Relaxed structures from a DFT study of the reaction Sb2(g) → Sb2* (adsorption of a growth species) on clean InP(111)A-2×2

They can include metastable forms and reference structures, such as a clean host or a free molecule. Learned potentials proposed many of the starting structures, and made any amorphous part.

A slab (H9In45P48Sb2), relaxed in r2SCAN+rVV10 with the first 33 atoms held:
104
Lattice="14.4172 0 0 7.2086 12.4857 0 0 0 27.5" pbc="T T F"
H 7.209 0 6
H 3.604 2.081 6
H 10.813 2.081 6
H 14.417 4.162 6
H 3.604 6.243 6
H 10.813 6.243 6
H 7.209 8.324 6
H 10.813 10.405 6
H 18.022 10.405 6
P 0 0 7.43
P 7.209 0 7.43
P 3.604 2.081 7.43
P 10.813 2.081 7.43
P 7.209 4.162 7.43
P 14.417 4.162 7.43
P 3.604 6.243 7.43
P 10.813 6.243 7.43
P 7.209 8.324 7.43
P 14.417 8.324 7.43
P 10.813 10.405 7.43
P 18.022 10.405 7.43
In 2.403 0 8.28
In 9.611 0 8.28
In 6.007 2.081 8.28
In 13.216 2.081 8.28
In 2.403 4.162 8.28
In 9.611 4.162 8.28
In 6.007 6.243 8.28
In 13.216 6.243 8.28
In 9.611 8.324 8.28
In 16.82 8.324 8.28
In 6.007 10.405 8.28
In 13.216 10.405 8.28
P 2.458 0.007 10.833
P 5.991 2.052 10.827
P 13.173 2.127 10.844
P 9.682 4.162 10.831
P 16.793 4.159 10.79
P 13.2 6.181 10.848
P 5.973 6.303 10.831
P 9.619 8.336 10.795
P 16.883 8.309 10.844
P 20.379 10.36 10.848
P 13.196 10.455 10.833
P 16.831 12.461 10.79
In 8.426 2.08 11.596
In 15.592 2.06 11.637
In 4.797 4.174 11.596
In 8.403 6.229 11.589
In 12.051 8.317 11.617
In 8.387 10.433 11.617
In 15.615 10.371 11.637
In 12.028 0.006 11.68
In 15.618 6.257 11.68
In 4.817 0.017 11.777
In 12.014 4.159 11.847
In 4.804 8.321 11.847
P 8.455 2.032 14.133
P 4.742 4.175 14.133
P 8.403 6.23 14.137
P 11.956 0.049 14.247
P 15.599 2.089 14.196
P 15.692 6.217 14.247
P 12.023 8.328 14.174
P 8.411 10.414 14.174
P 15.637 10.391 14.196
P 4.832 0.043 14.294
P 12.012 4.161 14.388
P 4.808 8.32 14.388
In 7.174 4.1 14.84
In 14.38 0.005 15.01
In 14.442 8.293 15.01
In 10.819 10.414 15.016
In 3.567 2.131 15.108
In 10.767 6.289 15.062
In 7.274 8.306 15.062
In 14.482 12.478 15.108
In 14.464 4.171 15.167
In 18.007 10.448 15.167
In 10.734 2.101 15.288
In 3.663 6.183 15.287
P 7.111 3.992 17.324
P 14.397 0.053 17.629
P 14.475 8.332 17.629
P 10.682 10.178 17.585
In 5.869 1.84 17.709
P 3.423 2.314 17.697
P 10.658 6.18 17.656
P 7.234 8.158 17.656
P 14.711 12.445 17.697
In 2.544 0.001 17.754
P 14.671 4.157 17.76
In 13.183 6.159 17.84
In 20.369 10.333 17.841
In 13.148 10.527 17.754
P 17.892 10.62 17.76
P 10.585 1.821 17.856
In 13.015 2.29 17.889
P 3.495 5.914 17.856
In 17.104 8.252 17.889
In 9.393 4.019 18.496
In 5.995 5.982 18.496
Sb 9.322 7.821 19.141
Sb 8.053 5.623 20.54

A slab (H9In45P48Sb2), relaxed in r2SCAN+rVV10 with the first 33 atoms held:
104
Lattice="14.4172 0 0 7.2086 12.4857 0 0 0 27.5" pbc="T T F"
H 7.209 0 6
H 3.604 2.081 6
H 10.813 2.081 6
H 14.417 4.162 6
H 3.604 6.243 6
H 10.813 6.243 6
H 7.209 8.324 6
H 10.813 10.405 6
H 18.022 10.405 6
P 0 0 7.43
P 7.209 0 7.43
P 3.604 2.081 7.43
P 10.813 2.081 7.43
P 7.209 4.162 7.43
P 14.417 4.162 7.43
P 3.604 6.243 7.43
P 10.813 6.243 7.43
P 7.209 8.324 7.43
P 14.417 8.324 7.43
P 10.813 10.405 7.43
P 18.022 10.405 7.43
In 2.403 0 8.28
In 9.611 0 8.28
In 6.007 2.081 8.28
In 13.216 2.081 8.28
In 2.403 4.162 8.28
In 9.611 4.162 8.28
In 6.007 6.243 8.28
In 13.216 6.243 8.28
In 9.611 8.324 8.28
In 16.82 8.324 8.28
In 6.007 10.405 8.28
In 13.216 10.405 8.28
P 2.466 0.015 10.844
P 5.972 2.021 10.831
P 13.201 2.143 10.848
P 9.682 4.163 10.831
P 16.793 4.165 10.791
P 13.172 6.196 10.844
P 5.991 6.272 10.827
P 9.623 8.349 10.791
P 16.875 8.317 10.833
P 5.987 10.354 10.833
P 13.171 10.449 10.848
P 16.828 12.474 10.795
In 12.051 0.006 11.617
In 8.402 2.095 11.589
In 4.797 4.149 11.596
In 8.426 6.244 11.596
In 15.592 6.264 11.637
In 8.406 10.439 11.637
In 15.596 10.377 11.617
In 1.201 2.067 11.68
In 12.028 8.318 11.68
In 4.804 0.002 11.847
In 12.014 4.164 11.846
In 4.817 8.306 11.777
P 8.403 2.094 14.137
P 4.742 4.148 14.134
P 8.455 6.291 14.134
P 1.275 2.107 14.247
P 15.599 6.235 14.196
P 11.956 8.274 14.247
P 8.428 10.419 14.196
P 15.62 10.396 14.174
P 19.231 12.481 14.174
P 4.832 8.28 14.295
P 4.807 0.003 14.388
P 12.012 4.163 14.388
In 7.174 4.223 14.841
In 0.025 0.03 15.01
In 14.38 8.319 15.01
In 18.028 10.395 15.016
In 7.274 0.017 15.062
In 10.767 2.034 15.061
In 17.984 6.192 15.108
In 7.273 8.332 15.108
In 14.464 4.153 15.167
In 10.798 10.36 15.167
In 3.663 2.139 15.287
In 10.734 6.221 15.287
P 7.11 4.334 17.325
P 14.395 8.272 17.629
P 17.891 10.632 17.584
P 7.265 12.48 17.629
P 7.234 0.167 17.655
P 10.656 2.144 17.655
P 17.839 6.011 17.698
In 5.868 6.486 17.71
P 7.502 8.367 17.698
In 13.181 2.167 17.841
P 14.67 4.168 17.76
In 16.96 8.323 17.754
P 10.681 10.189 17.76
In 5.939 10.284 17.754
In 13.159 10.477 17.841
In 2.685 0.072 17.889
P 3.495 2.41 17.856
In 13.014 6.034 17.889
P 10.584 6.502 17.855
In 5.995 2.342 18.496
In 9.393 4.305 18.496
Sb 9.323 0.501 19.14
Sb 8.054 2.699 20.539

A slab (H9In45P48Sb2), relaxed in r2SCAN+rVV10 with the first 33 atoms held:
104
Lattice="14.4172 0 0 7.2086 12.4857 0 0 0 27.5" pbc="T T F"
H 7.209 0 6
H 3.604 2.081 6
H 10.813 2.081 6
H 14.417 4.162 6
H 3.604 6.243 6
H 10.813 6.243 6
H 7.209 8.324 6
H 10.813 10.405 6
H 18.022 10.405 6
P 0 0 7.43
P 7.209 0 7.43
P 3.604 2.081 7.43
P 10.813 2.081 7.43
P 7.209 4.162 7.43
P 14.417 4.162 7.43
P 3.604 6.243 7.43
P 10.813 6.243 7.43
P 7.209 8.324 7.43
P 14.417 8.324 7.43
P 10.813 10.405 7.43
P 18.022 10.405 7.43
In 2.403 0 8.28
In 9.611 0 8.28
In 6.007 2.081 8.28
In 13.216 2.081 8.28
In 2.403 4.162 8.28
In 9.611 4.162 8.28
In 6.007 6.243 8.28
In 13.216 6.243 8.28
In 9.611 8.324 8.28
In 16.82 8.324 8.28
In 6.007 10.405 8.28
In 13.216 10.405 8.28
P 2.458 0.005 10.843
P 5.988 2.042 10.841
P 13.198 2.112 10.834
P 2.408 4.154 10.812
P 9.678 4.15 10.828
P 13.193 6.18 10.828
P 5.928 6.294 10.815
P 9.615 8.318 10.795
P 16.864 8.321 10.841
P 20.393 10.359 10.843
P 13.211 10.498 10.815
P 16.824 12.477 10.811
In 8.353 6.204 11.536
In 12.076 8.354 11.536
In 8.408 2.095 11.648
In 15.607 6.252 11.648
In 8.4 10.421 11.629
In 12.034 0.001 11.67
In 1.191 2.064 11.67
In 4.831 4.155 11.67
In 15.612 10.38 11.671
In 4.805 0.017 11.817
In 12.029 4.136 11.809
In 19.208 8.333 11.817
P 8.324 6.221 14.069
P 12.076 8.388 14.069
P 11.988 0.037 14.231
P 8.442 2.054 14.208
P 15.6 2.123 14.232
P 4.842 4.158 14.238
P 15.626 6.201 14.208
P 8.419 10.39 14.195
P 15.604 10.371 14.238
P 4.815 0.033 14.347
P 12.008 4.174 14.327
P 19.19 8.333 14.348
In 10.747 6.357 14.733
In 14.414 0.005 15.009
In 7.233 8.291 15.045
In 10.829 10.368 15.045
In 7.275 4.128 15.095
In 3.584 6.19 15.147
In 14.414 8.249 15.096
In 14.474 12.477 15.147
In 3.568 2.137 15.156
In 10.785 2.103 15.244
In 14.412 4.198 15.245
In 17.991 10.464 15.156
P 10.78 6.299 17.208
P 10.842 10.185 17.649
P 7.234 12.441 17.626
P 7.588 0.003 17.728
P 7.34 4.105 17.705
P 17.828 5.916 17.728
P 7.384 8.188 17.65
P 14.4 8.182 17.706
P 10.684 1.835 17.788
In 5.974 1.913 17.839
P 3.499 2.3 17.754
P 14.694 4.15 17.789
In 5.878 6.18 17.829
In 16.981 8.268 17.84
In 5.931 10.24 17.822
In 13.333 10.485 17.829
P 17.884 10.605 17.754
In 9.792 12.47 17.822
In 13.136 2.218 17.886
In 9.945 4.193 18.462
In 13.021 5.969 18.463
Sb 9.915 7.797 19.016
Sb 11.158 5.642 20.68

A slab (H9In45P48Sb2), relaxed in r2SCAN+rVV10 with the first 33 atoms held:
104
Lattice="14.4172 0 0 7.2086 12.4857 0 0 0 27.5" pbc="T T F"
H 7.209 0 6
H 3.604 2.081 6
H 10.813 2.081 6
H 14.417 4.162 6
H 3.604 6.243 6
H 10.813 6.243 6
H 7.209 8.324 6
H 10.813 10.405 6
H 18.022 10.405 6
P 0 0 7.43
P 7.209 0 7.43
P 3.604 2.081 7.43
P 10.813 2.081 7.43
P 7.209 4.162 7.43
P 14.417 4.162 7.43
P 3.604 6.243 7.43
P 10.813 6.243 7.43
P 7.209 8.324 7.43
P 14.417 8.324 7.43
P 10.813 10.405 7.43
P 18.022 10.405 7.43
In 2.403 0 8.28
In 9.611 0 8.28
In 6.007 2.081 8.28
In 13.216 2.081 8.28
In 2.403 4.162 8.28
In 9.611 4.162 8.28
In 6.007 6.243 8.28
In 13.216 6.243 8.28
In 9.611 8.324 8.28
In 16.82 8.324 8.28
In 6.007 10.405 8.28
In 13.216 10.405 8.28
P 5.967 2.027 10.825
P 13.187 2.121 10.84
P 9.678 4.17 10.825
P 16.808 4.158 10.793
P 13.193 6.196 10.832
P 5.974 6.3 10.836
P 9.621 8.332 10.793
P 16.873 8.331 10.845
P 20.392 10.362 10.845
P 13.196 10.45 10.84
P 9.664 12.482 10.832
P 16.828 12.471 10.802
In 1.19 2.056 11.64
In 8.4 2.098 11.564
In 4.815 4.163 11.608
In 8.405 6.235 11.608
In 15.611 6.261 11.636
In 12.042 8.321 11.64
In 8.398 10.42 11.636
In 12.036 0.001 11.678
In 15.607 10.387 11.678
In 12.025 4.162 11.804
In 19.219 8.331 11.827
In 12.009 12.477 11.804
P 8.393 2.111 14.108
P 11.983 0.05 14.248
P 1.224 2.067 14.196
P 4.767 4.16 14.152
P 15.631 6.216 14.192
P 8.431 6.275 14.152
P 12.015 8.297 14.196
P 8.427 10.381 14.192
P 15.591 10.456 14.249
P 12.041 4.202 14.331
P 11.966 12.483 14.331
P 19.202 8.361 14.355
In 7.19 4.194 14.9
In 14.431 8.304 15.018
In 7.219 12.464 15.018
In 7.18 0.114 15.082
In 10.729 2.163 15.082
In 14.484 4.127 15.142
In 3.596 6.208 15.121
In 7.243 8.314 15.121
In 10.81 10.33 15.142
In 3.599 2.124 15.171
In 10.779 6.269 15.171
In 17.976 10.483 15.2
P 7.229 4.126 17.436
P 10.842 1.385 17.565
P 14.479 8.129 17.62
P 15.004 12.114 17.565
P 7.346 12.334 17.62
P 3.539 2.237 17.738
P 14.762 4.026 17.73
P 3.503 5.879 17.697
P 10.71 6.376 17.737
P 7.574 8.229 17.698
P 10.759 10.039 17.73
In 13.257 2.038 17.803
In 13.148 5.921 17.817
In 5.955 6.333 17.764
In 17.06 8.216 17.825
In 5.98 10.142 17.825
In 13.232 10.348 17.803
P 17.929 10.565 17.801
In 9.924 12.383 17.818
In 6.007 2.001 18.126
In 9.68 4.122 18.126
Sb 7.583 0.612 19.927
Sb 10.094 2.06 19.925

A slab (H9In45P48Sb2), relaxed in r2SCAN+rVV10 with the first 33 atoms held:
104
Lattice="14.4172 0 0 7.2086 12.4857 0 0 0 27.5" pbc="T T F"
H 7.209 0 6
H 3.604 2.081 6
H 10.813 2.081 6
H 14.417 4.162 6
H 3.604 6.243 6
H 10.813 6.243 6
H 7.209 8.324 6
H 10.813 10.405 6
H 18.022 10.405 6
P 0 0 7.43
P 7.209 0 7.43
P 3.604 2.081 7.43
P 10.813 2.081 7.43
P 7.209 4.162 7.43
P 14.417 4.162 7.43
P 3.604 6.243 7.43
P 10.813 6.243 7.43
P 7.209 8.324 7.43
P 14.417 8.324 7.43
P 10.813 10.405 7.43
P 18.022 10.405 7.43
In 2.403 0 8.28
In 9.611 0 8.28
In 6.007 2.081 8.28
In 13.216 2.081 8.28
In 2.403 4.162 8.28
In 9.611 4.162 8.28
In 6.007 6.243 8.28
In 13.216 6.243 8.28
In 9.611 8.324 8.28
In 16.82 8.324 8.28
In 6.007 10.405 8.28
In 13.216 10.405 8.28
P 2.447 0.003 10.841
P 9.615 0.006 10.795
P 5.927 2.03 10.815
P 13.193 2.144 10.828
P 2.408 4.171 10.811
P 9.677 4.174 10.828
P 13.198 6.212 10.834
P 5.988 6.282 10.841
P 9.616 8.333 10.811
P 16.876 8.32 10.843
P 6.003 10.31 10.815
P 13.184 10.45 10.843
In 8.351 2.12 11.534
In 19.286 12.454 11.534
In 15.608 2.072 11.647
In 8.408 6.229 11.647
In 15.609 10.388 11.628
In 4.83 4.168 11.671
In 15.608 6.26 11.67
In 12.034 8.323 11.671
In 8.403 10.43 11.671
In 12.029 4.187 11.807
In 4.805 8.305 11.817
In 12 12.476 11.818
P 8.323 2.104 14.067
P 19.286 12.421 14.067
P 15.626 2.123 14.207
P 4.841 4.166 14.239
P 15.599 6.201 14.232
P 8.442 6.27 14.207
P 11.987 8.286 14.232
P 8.396 10.437 14.238
P 15.628 10.42 14.195
P 12.008 4.15 14.326
P 4.814 8.29 14.347
P 11.982 12.476 14.348
In 10.748 1.967 14.724
In 7.234 0.033 15.044
In 14.414 8.32 15.009
In 18.038 10.442 15.043
In 14.414 0.075 15.094
In 3.584 2.133 15.147
In 7.275 4.197 15.094
In 7.265 8.332 15.146
In 14.412 4.125 15.244
In 10.784 6.219 15.243
In 17.984 6.187 15.156
In 10.783 10.345 15.157
P 10.778 2.023 17.201
P 14.443 8.369 17.627
P 18.053 10.622 17.647
P 7.382 0.14 17.65
P 14.4 0.143 17.705
P 3.41 2.408 17.728
P 7.339 4.221 17.704
P 7.588 8.32 17.728
In 2.564 0.054 17.84
In 5.877 2.147 17.828
P 14.691 4.171 17.788
P 3.497 6.023 17.755
In 5.973 6.411 17.839
P 10.684 6.485 17.788
In 17 8.339 17.821
P 10.676 10.204 17.755
In 6.128 10.325 17.827
In 13.14 10.57 17.824
In 13.136 6.105 17.884
In 13.016 2.353 18.46
In 9.945 4.126 18.459
Sb 9.911 0.52 19.002
Sb 11.15 2.674 20.677
